Simulation summary

rhombohedral Ta2V3Os [R-3m] by r2SCAN → density 12.92 g/cm³, energy above competing phases -60 meV/atom, cohesive energy 6.71 eV/atom, states at Fermi level 0.62 per eV per atom